{"compound": "(11-20)-oriented wurtzite GaP surface", "space_group": "P63mc, #186", "system": "5.7 Å slab", "measured": "GaP (F-43m): electron affinity = 3.61 eV", "method": "HSE06@PBE", "EA [eV]": 4.34}
{"compound": "1T-SnSSe", "system": "isolated sheet, thickness of 3 layers", "method": "HSE06@PBE", "remark": "doubtful", "EA [eV]": 4.85}